Computed values

molybdenum dioxide (MoO₂) (No. 227), (001) facet, 6.1 Å thick film
functional: r2SCAN
mean NN distance: 1.957 Å
slab thickness between the outermost nuclei: 4.325 Å
shortest nearest-neighbor distance: 1.900 Å

ordered GaTeCl₀.₅I₀.₅ (No. 10), 2D form, 3 ML
functional: PBE+D3(BJ)
remark: doubtful
ionization energy: 6.00 eV